{"formula": "Mg2Zr2Zn", "sg": "No. 139", "xc": "PET-MAD-S 1.6 (machine-learned potential)", "isotropic shear modulus μ (Hill approximation) [GPa]": 24.15, "VRH-averaged elastic modulus E [GPa]": 64.16, "c11 [GPa]": 92.77, "c12 [GPa]": 50.98, "c13 [GPa]": 56.71, "c33 [GPa]": 61.59}
{"formula": "MgLuAu2Zn2", "sg": "P-3m1", "xc": "PET-OMat-S (machine-learned potential)", "isotropic shear modulus μ (Hill approximation) [GPa]": 31.78, "VRH-averaged elastic modulus E [GPa]": 84.46, "c11 [GPa]": 154.3, "c12 [GPa]": 87.42, "c13 [GPa]": 49.22, "c33 [GPa]": 97.75}
{"formula": "Li2BaHfO4", "sg": "No. 121", "xc": "MACE-MPA-0 (machine-learned potential)", "isotropic shear modulus μ (Hill approximation) [GPa]": 27.90, "VRH-averaged elastic modulus E [GPa]": 73.05, "c11 [GPa]": 133.0, "c12 [GPa]": 45.12, "c13 [GPa]": 35.50, "c33 [GPa]": 89.24}
{"formula": "RbCdIrBr5Cl", "sg": "P1", "xc": "PBEsol", "isotropic shear modulus μ (Hill approximation) [GPa]": 6.15, "VRH-averaged elastic modulus E [GPa]": 16.30, "max. Γ phonon freq. (computed cell) [cm^-1]": 305.4, "mixing enthalpy with respect to P312 RbCdIrCl6 and P312 RbCdIrBr6 [meV atom⁻¹]": -0.373, "VRH Poisson's ratio": 0.324, "longitudinal acoustic velocity (polycrystalline average) [km s⁻¹]": 2.267}
{"formula": "CrSn2", "sg": "P6222", "xc": "SevenNet-l3i5 (machine-learned potential)", "remark": "not the ground state", "isotropic shear modulus μ (Hill approximation) [GPa]": 15.65, "VRH-averaged elastic modulus E [GPa]": 42.68, "c11 [GPa]": 71.06, "c12 [GPa]": 41.78, "c13 [GPa]": 35.05, "c33 [GPa]": 108.0}
{"formula": "Zn4RhCu", "sg": "No. 139", "xc": "r2SCAN", "isotropic shear modulus μ (Hill approximation) [GPa]": 49.24, "VRH-averaged elastic modulus E [GPa]": 128.4, "VRH Poisson's ratio": 0.304}
{"formula": "Ga2AlPAs2", "sg": "P3m1", "xc": "SevenNet-l3i5 (machine-learned potential)", "isotropic shear modulus μ (Hill approximation) [GPa]": 33.30, "VRH-averaged elastic modulus E [GPa]": 85.68, "c11 [GPa]": 117.8, "c12 [GPa]": 46.34, "c13 [GPa]": 36.12, "c33 [GPa]": 129.2}
{"formula": "Tl2SBr2Cl4", "sg": "No. 139", "xc": "PET-OMAD-S (machine-learned potential)", "isotropic shear modulus μ (Hill approximation) [GPa]": 9.69, "VRH-averaged elastic modulus E [GPa]": 24.95, "max. Γ phonon freq. (computed cell) [cm^-1]": 333.7, "VRH Poisson's ratio": 0.287, "longitudinal acoustic velocity (polycrystalline average) [km s⁻¹]": 2.476, "shear sound speed (polycrystalline) [km s⁻¹]": 1.353}